DFT results

| Formula | Space group | System | Method | Remark | Result | measured |
|---|---|---|---|---|---|---|
| TaRh | P4/nmm | - | PBEsol | - | enthalpy of formation -0.39 eV atom⁻¹ | - |
| LaAg2InO4 | P-3m1 | - | PBEsol | without LO-TO splitting | highest optical phonon frequency at Γ 628 1/cm | - |
| Mn<sub>2</sub>OsSi | F-43m | - | r²SCAN | not the ground state; doubtful: the run may have ended in a false, metastable or unconverged electronic or spin state | mean density of states in a window of roughly ±0.2 eV centred on E<sub>F</sub> 0.590 states/eV per atom; ⟨v<sub>F</sub>⟩ 3.202 10⁵ m/s; spin polarization near E<sub>F</sub> -41.75 %; largest local spin magnetic moment μ<sub>spin</sub> 3.819 μ_B | - |
| TiW2MoSi8 | Pmmm | - | HSE06 | - | atomic volume 13.4 Å³/atom | - |
| isoferroplatinum (FePt<sub>3</sub>) | - | +0.8% biaxial strain parallel to (001) | r²SCAN | not the ground state | theoretical density 17.99 g/cc; average nearest-neighbor distance 2.747 Å; minimum first-shell distance around Pt 2.747 Å; longest Pt–neighbour distance in the first coordination sphere 2.772 Å; (001) out-of-plane strain -1.017 % | unstrained FePt3 (isoferroplatinum, Pm-3m): density = 18.42 g/cm³ (calculated from X-ray cell) |
| In<sub>6</sub>As<sub>5</sub>Sb | P-4m2 | - | r²SCAN | - | lowest optical-branch frequency at the BZ center (negative for an imaginary mode) 35.31 1/cm; average lattice thermal conductivity at 300 K 14.17 W m⁻¹ K⁻¹; in-plane (⊥ c) lattice thermal conductivity at 300 K 15.39 W m⁻¹ K⁻¹; isotropic average of the lattice thermal conductivity tensor at 300 K in the absence of isotopic disorder 14.20 W m⁻¹ K⁻¹ | - |
| Ti<sub>3</sub>Ir<sub>2</sub>NiZnAl<sub>2</sub> | Amm2 | - | LDA | - | atomic volume 14.0 Å³/atom | - |
| ReIr<sub>5</sub> | Cmmm | -1.5% biaxial strain parallel to (001) | r²SCAN | - | lowest optical-branch frequency at the BZ center (negative for an imaginary mode) 112.2 1/cm | - |
| InAlPSb | P222<sub>1</sub> | - | r²SCAN | - | incompressibility 62 GPa | - |
| Sc<sub>2</sub>InGaO<sub>6</sub> | P-3m1 | at 6 GPa | r²SCAN | without LO-TO splitting | highest optical phonon frequency at Γ 695 1/cm | - |
| B<sub>4</sub>PAsSb<sub>2</sub> | Pmm2 | - | PBEsol | - | VRH shear modulus G 106.6 GPa; VRH-averaged elastic modulus E 249.3 GPa; ν (Hill average) 0.170; H<sub>V</sub> (empirical estimate) 16.09 GPa; isotropic aggregate V<sub>P</sub> 7.031 km/s | - |
| Ta<sub>2</sub>CuPdAl<sub>2</sub> | C2/m | - | PBEsol | - | incompressibility 191 GPa | - |
| Sr<sub>2</sub>OsGa | R3m | - | PBEsol | - | computed bandgap 0.00 eV | - |
| TiV<sub>2</sub>Rh<sub>9</sub> | P-3m1 | - | r²SCAN | - | mean density of states in a window of roughly ±0.4 eV centred on E<sub>F</sub> 0.661 states/eV per atom; highest Γ-point phonon frequency of the simulation cell 274.1 1/cm; mixing enthalpy with respect to Pm-3m TiRh<sub>3</sub> and Pm-3m VRh<sub>3</sub> -8.601 meV per atom | - |
| barium metagermanate (BaGeO<sub>3</sub>) | R-3 | +1% biaxial strain parallel to (11-20) | PET-MAD-S 1.6 (machine-learned potential) | - | atomic volume 14.3 Å³/atom | - |
| Ti<sub>2</sub>PbO<sub>2</sub> | I4/mmm | - | PBEsol | - | atomic volume 14.3 Å³/atom | - |
| CsLiSe | P4/nmm | - | PBEsol | - | Debye temperature Θ<sub>D</sub> from the average sound velocity 188.4 K | - |
| Ti<sub>4</sub>Ta<sub>4</sub>CrMo | P-1 | -1.2% biaxial strain parallel to (001) | PBEsol | - | mean density of states in a window of roughly ±0.2 eV centred on E<sub>F</sub> 1.262 states/eV per atom; ΔE vs. the undeformed cell 3.882 meV per atom; mean in-plane normal stress in the tension-positive convention -3.167 GPa | - |
| RaSrF<sub>2</sub> | R-3m | - | PET-MAD-S 1.6 (machine-learned potential) | without LO-TO splitting | highest optical phonon frequency at Γ 262 1/cm | - |
| PtCu2 | P-3m1 | - | HSE06 | - | computed bandgap 0.00 eV | - |
| InCuSnS<sub>3</sub> | P2<sub>1</sub>/m | - | PBEsol | - | lowest optical-branch frequency at the BZ center (negative for an imaginary mode) 25.99 1/cm | - |
| trigermanium tetranitride (Ge<sub>3</sub>N<sub>4</sub>) | I-43d | - | PET-OMat-S (machine-learned potential) | - | energy relative to the P63/m phase 57.95 meV per atom | - |
| Nb<sub>4</sub>InZnC<sub>2</sub> | P-6m2 | - | HSE06 | - | mean density of states in a window of roughly ±0.2 eV centred on E<sub>F</sub> 0.320 states/eV per atom | - |
| MgZnAl | Imma | - | HSE06 | - | enthalpy of formation -0.04 eV atom⁻¹ | - |
| EuLiSF | P4/nmm | - | PBEsol | - | net spin moment 1.75 μ_B/atom | - |
| ordered Hf<sub>0.5</sub>Zr<sub>0.5</sub>B<sub>2</sub> | P6/mmm | - | PBEsol | - | second-order elastic constant C<sub>33</sub> 468.6 GPa; second-order elastic constant C<sub>44</sub> 271.6 GPa; ν (Hill average) 0.133; isotropic aggregate V<sub>P</sub> 8.237 km/s; transverse acoustic velocity v<sub>T</sub> in polycrystalline form 5.361 km/s; Debye temperature Θ<sub>D</sub> from the average sound velocity 814.8 K | - |
| RbCdSbF<sub>6</sub> | P312 | - | PBEsol | - | second-order elastic constant C<sub>33</sub> 19.64 GPa; second-order elastic constant C<sub>44</sub> 9.88 GPa; ν (Hill average) 0.393; isotropic aggregate V<sub>P</sub> 2.799 km/s; transverse acoustic velocity v<sub>T</sub> in polycrystalline form 1.175 km/s; Debye temperature Θ<sub>D</sub> from the average sound velocity 145.1 K | - |
| Au3Al2GaSe6 | C2/m | - | PET-OMat-S (machine-learned potential) | - | highest Γ-point phonon frequency of the simulation cell 325.1 1/cm | - |
| CsPS<sub>2</sub> | R-3m | - | HSE06 | - | theoretical density 4.007 g/cc; average nearest-neighbor distance 2.733 Å; cell parameter a 3.726 Å; cell length c 23.58 Å; ⟨d<sub>NN</sub>⟩ (P site, 6-fold coordination) 2.510 Å | - |
| YRhPdIn | F-43m | - | PET-OMat-S (machine-learned potential) | - | second-order elastic constant C<sub>11</sub> 110.7 GPa; second-order elastic constant C<sub>12</sub> 111.5 GPa; second-order elastic constant C<sub>44</sub> 41.53 GPa | - |
| Sb<sub>4</sub>AlNAs<sub>4</sub> | I-4 | -1% uniaxial strain parallel to [110] | PET-OMAD-S (machine-learned potential) | doubtful: the cells may differ in a second way, such as a distortion that only some of them made, so their differences needn't come from the stated change | ΔE vs. the undeformed cell 0.103 meV per atom; σ<sub>uniaxial</sub> (tensile > 0) -0.256 GPa | - |
| MgBeGeSiAs<sub>4</sub> | I-4 | - | PBEsol | - | Debye temperature Θ<sub>D</sub> from the average sound velocity 349.5 K | - |